Calculated properties

According to r2SCAN, Ti12NiAl3 (P4/mmm, tetragonal) has a mean Bader charge (Ti) of 0.51 e, a mean Bader charge (Ni) of -2.01 e and a mean Bader charge (Al) of -1.37 e.
At the r2SCAN level, MgRu2Ge2 (P4/mbm, tetragonal) shows a plasma frequency of 4.31 eV, a rms Fermi velocity of 5.53 ×10⁵ m/s, a resistivity times mean free path of 15.1 ×10⁻¹⁶ Ω m², a lowest plasma frequency of 4.09 eV, a highest plasma frequency of 4.72 eV and a resistivity times mean free path along best axis of 12.6 ×10⁻¹⁶ Ω m².